Crystal  Space group  Method  Energy of formation [eV per atom]
La4Y8Ni8Cu4Si20SeS3  Pmm2  r²SCAN  -0.99
HfV2O7  C2/c  r²SCAN  -2.88
Zn2PtO4  P1  r²SCAN  -1.22
Zr4Mn3Fe3Co2  R-3m  r²SCAN  -0.20
CsCu2NbS4  P2221  r2SCAN+rVV10  -0.99
Mg10Ni3O16  Cm  HSE  -2.15
Cs2Zn2ZrSe4S  C2/m  r²SCAN  -1.31
Ti3TaO3N  Pmm2  r²SCAN  -2.43